LAK on r²SCAN geometries run on amorphous In-Ga-Zn oxide (In:Ga:Zn = 2:1:2), O atom (bonded to 2 In and 2 Zn; to 1 In and 2 Zn without the defect; 3.95 Å from the defect) at an O vacancy (charge 0; the missing O was bonded to 2 In and 1 Zn; nearest metals In at 1.9 Å, Zn at 2.3 Å, Zn at 2.6 Å, In at 2.7 Å and Zn at 3.2 Å) (remark: such values missed their lab check; a learned potential made the glass; it may ionize in a larger cell) finished: nuclear quadrupole coupling constant C_Q of ¹⁷O = 2.87 MHz
rev-vdW-DF2 run on Al(CH₃) on Ir(100), 1.19 nm² cell (remark: a forced packing, past saturation) finished: work function Φ at 10.9 nm⁻² = 4.86 eV, average Bader charge per adsorbate at a coverage of 10.9 nm⁻² = 1.38 e, work function Φ at 11.8 nm⁻² = 4.81 eV, average Bader charge per adsorbate at a coverage of 11.8 nm⁻² = 1.40 e, work function Φ at 13.4 nm⁻² = 4.47 eV, average Bader charge per adsorbate at a coverage of 13.4 nm⁻² = 1.40 e
DFT-r2SCAN run on InAl₃As₄ (indium aluminum arsenide) (P4̄3m, cubic), niobium at the indium position, an ordered alloy finished: Q_Bader(Nb), q = +2 = 1.49 e, Q_Bader(Nb), q = +1 = 1.39 e, Q_Bader(Nb), q = 0 = 1.23 e
DD-r²SCAN + one-dimensional multiphonon theory with HSE06 coupling run on rutile SnO2 (P42/mnm), Mo on Sn's site, net spin 1 μB at charge +1 and 2 μB at charge 0 (remark: other routes probably dominate; depends on where the coupling is taken; such values missed their lab check badly, and real capture can be far faster) finished: direct multiphonon hole capture cross-section at room temperature, charge state 0 = 1.6e-24 cm²
LAK on r²SCAN geometries run on 4H-SiC (P63mc) with Pb on 2.78% of the C sites (1.3×10²¹ cm⁻³), periodic array of neutral dopants, site beside 4 Si (hexagonal), at the undoped r2SCAN lattice, site symmetry 3m, no spin-orbit coupling (remark: not checked against measurements; another form is close in energy, and other methods may prefer it) finished: conduction band velocity normalized to the undoped band's at the level one electron per dopant would reach (corrected for the dopant array's band folding) = 0.97, unfolded conduction band (CB) weight at the Fermi level for an electron density equal to the dopant density = 66 %, Pb character of the conduction band at the Fermi level corresponding to one electron per dopant = 5.3 %, projected weight of the undoped conduction band on the atom to be replaced, at the level one electron per dopant would reach = 0.7 %
DFT-HSE06 run on tellurobismuthite (Bi₂Te₃), ruthenium at the bismuth position (remark: this method missed its lab check on levels) finished: zero-phonon line for electron capture in charge state 0 = 0.54 eV, lattice relaxation energy for electron capture by the 0 charge state = 0.10 eV, PL peak position for radiative electron capture by the 0 charge state = 0.44 eV, emission linewidth at room temperature for electron capture by the 0 charge state = 0.17 eV
HSE06 on r²SCAN+rVV10 geometries run on PbSnSSe in SnS-type monolayer form, Sn and Se up, Pb and S down, uniform polarization reversal at fixed lattice (remark: not checked against measurements; not at this method's own saddle) finished: switching energy barrier = 4.84 meV per 4-atom cell
r²SCAN+rVV10 run on a shorted capacitor of polar (Pca21) Hf0.5Zr0.5O2 (001) between Ti-ended TiN(111) electrodes, 8 cation planes thick, ordered alloy, rock-salt TiN strained to fit the film, abrupt single-domain model, polarization counted from cubic fluorite, with Sc in place of all the outermost cations and 1/2 O removed for each outermost cation at its top interface, polarized toward the top interface (remark: not checked against measurements; the film became distorted at an interface) finished: out-of-plane electric field E_film (negative if opposed to the polarization P) = -2.8 MV/cm
r²SCAN on r²SCAN+rVV10 geometries run on pristine aluminum (111) substrate, Si atom (bonded to Cl and Si, and to Al of the surface) of intact adsorbed Si2Cl6, coverage 0.91 per nm² (remark: partly dissociated, with a bond stretched by over 18%; at best metastable, as a reacted form is lower) finished: initial-state Bader charge of Si (no core hole) = 0.81 e, Bader charge of Si with the core hole (hole charge included) = 0.19 e, core-hole-induced increase in the adsorbate's Bader electron count (overestimates CT) = 0.71
PBEsol ΔSCF on r²SCAN+rVV10 geometries run on OH-terminated m-HfO₂(1̄11) (terminal OH: 2.3 nm⁻², bridging OH: 2.3 nm⁻²), C atom (in C8H19HfO3; bonded to O and 3 C; one of 2 alike) of the adsorbed product of the step O-Hf(OtBu)3* + H2O → O-Hf(OH)(OtBu)2* + tBuOH (earlier: Hf(OtBu)4 binds at O-H and loses OtBu as tBuOH), coverage 0.76 per nm² (remark: its lab check passed, but had no case like this; the product may have lower forms) finished: C 1s core-level binding energy (CLBE, from the surface's pre-adsorption vacuum level, aligned to one measured peak) = 292.00 eV
r²SCAN with a full core hole run on amorphous indium gallium zinc oxide with an atomic ratio of In:Ga:Zn = 2:2:1, O atom (of a hydroxyl; neighbours Zn at 2.09 Å (which has 4 O), In at 2.16 Å (6 O), Zn at 2.18 Å (6 O); H at 0.977 Å; 0.98 Å from the defect) at interstitial H (charge +1; as a hydroxyl; nearest metals Zn at 2.4 Å, Zn at 2.6 Å, In at 2.7 Å, In at 2.7 Å and In at 2.8 Å) (remark: such values missed their lab check; a learned potential made the glass) finished: change in oxygen K-edge X-ray absorption onset energy from that of the same atom without the defect = 2.19 eV, O K-edge XAS centroid shift vs. the same atom in the defect-free structure = 0.70 eV
HSE06+rVV10 on r²SCAN+rVV10 geometries run on one Cd atom on free-standing monolayer 1T-HfS2 with two S vacancies, one in each face and as close as they can be (remark: not checked against measurements) finished: out-of-plane migration barrier through the layer from the landing site = 2.04 eV
HSE06-D3(BJ)//r²SCAN+rVV10 run on clean (110) surface of InAs, reaction Si (adatom) + In (top layer) → Si (top layer) + In (adatom) (an adatom's exchange into the top layer), 1.57 nm² cell (remark: not checked against measurements) finished: energy barrier from a local minimum to a saddle point, largest along the path = 0.49 eV, reverse barrier (largest rise from a minimum to a saddle) = 1.63 eV
ωB97M-V/SMD//B3LYP-D4 run on the aqueous cleavage of the Si-N bond of Si(NH2)2(OH)-N(SiH3)2 (a cluster model of silicon nitride) by F⁻ with NH4⁺, 3 further explicit waters, etchant at 1 mol/L, its parts already together, associative path (remark: this method missed its lab check; probably overstates the barrier, as another protonated group would leave first; ωB97M-V's Si-N barriers are far below those from measured etch rates) finished: gas-phase electronic term ΔE‡_gas of the Gibbs energy of activation at 25 °C = 94.7 kJ/mol, implicit solvation term in ΔG‡ (25 °C) = -5.3 kJ/mol, ΔZPVE term in ΔG‡ (25 °C) = -15.4 kJ/mol, thermal enthalpy correction to ΔG‡ (excluding ZPE) at 25 °C = -1.2 kJ/mol, −TΔS contribution to ΔG‡ at 25 °C = 1.8 kJ/mol
harmonic transition-state theory on rev-vdW-DF2 run on the reaction Ta(CH3OH)N* → TaN* + CH3OH* on N-terminated ε-TaN(10-11) (remark: this method missed its lab check on barriers) finished: log10 of the forward rate constant in s⁻¹ at 200 °C = 2.6, log10 of the forward rate constant in s⁻¹ at 300 °C = 4.4, log10 of the forward rate constant in s⁻¹ at 400 °C = 5.6, common logarithm of the rate constant of the back reaction in s⁻¹ per site, at 300 °C and unit coverages = 3.7
DFT-r2SCAN run on V_Si near the SiO₂/Si(111) interface, 4.9 Å into the Si from interface 1, at a site bonded to 4 Si (remark: one site in one model; shallow levels aren't counted; a nearby site is lower; a lower state of another sort isn't counted) finished: stable charge state at the Si VBM = 0.00 e, equilibrium defect charge for the Fermi level at EC of Si = -1 e
DFT-HSE06 run on anatase TiO₂, nitrogen at the oxygen position, net spin 1 μB at charge 0 and 0 μB at charge -1 (remark: one charge is never the lowest (negative U); such values missed their lab check) finished: emission linewidth at 0 K for electron capture by the 0 charge state = 0.63 eV
DD-r²SCAN run on zinc-blende SiGe, complex formed by a missing silicon atom and phosphorus at the silicon position, an ordered alloy, net spin 1 μB at charge 0 and 2 μB at charge -1 (remark: the spin is unsure; the same atoms are lower as another defect) finished: total mass-weighted distortion ΔQ (0/-1) = 2.52 amu^½ Å, largest shift in atomic position between the relaxed 0 and -1 charge states = 0.25 Å
DFT-PBEsol run on bare α-quartz SiO2(0001), closed by siloxane bridges, band of the umbrella of CH3 bonded to N (mixed with the antisymmetric deformation of CH3 bonded to N; 2 modes per cell) at the reacting site after the step SiMe3(NMe2) → SiMe3* + NMe2*, 1.4 nm² cell (remark: not checked against measurements; the product may have lower forms; rough, from few k-points) finished: infrared band strength per cell, summed over the two in-plane axes = 3.1 km/mol
DFT-r2SCAN run on HfSi2 (Cmcm), free-standing 1.48 nm diameter [100] nanowire, 39 atoms per repeat, as Hf13Si26 (remark: this method missed its lab check on elements' work functions; partly reconstructed from the ideal cut) finished: WF = 4.08 eV
HSE06 on r²SCAN geometries run on amorphous ternary oxide containing indium and zinc in a mole ratio of 1 to 1, In atom (bonded to 5 O at 2.07 to 2.40 Å), defect-free, quenched sample 6 (remark: such values missed their lab check, which had only other elements; a learned potential made the glass) finished: quadrupole coupling constant C_Q of ¹¹⁵In = 348 MHz
ωB97M-V/C-PCM//B3LYP-D4 run on aqueous-phase reaction of H2O with Si(SiH₃)F₂-SiH₃ (Si cluster model) that breaks the Si-Si bond, 1 further explicit water, in pure water, direct path with no adduct (remark: this method missed its lab check) finished: Gibbs free energy of activation ΔG‡ at 25 °C for the greatest climb from the reactants or any previously reached minimum = 120.3 kJ/mol, log₁₀(k_TST/s⁻¹) per bond (pure H₂O, 25 °C) = -8.3
transition-state theory on PBEsol with r²SCAN+rVV10's prefactor run on individual Ru adatom at the Au(111) B-step with triangular microfacets (remark: the same calculation in r2SCAN+rVV10 missed its lab check on barriers; the adatom is metastable, as it's lower once it enters or rearranges the surface) finished: k_terrace per path for hopping (T = 25 °C) = 2.6e+10 s⁻¹, k_terrace per path for hopping (T = 100 °C) = 6.4e+10 s⁻¹
RPBE//rev-vdW-DF2 run on CH₂OH on F-precovered Mo(321) (10.8 F/nm²), 1.11 nm² cell (remark: the same calculation in rev-vdW-DF2 missed its lab check on clean surfaces) finished: energy of formation from CH₄(g), H₂O(g) and H₂(g) = 2.33 eV, weakening of adsorption relative to the clean surface (positive if weaker) = 1.35 eV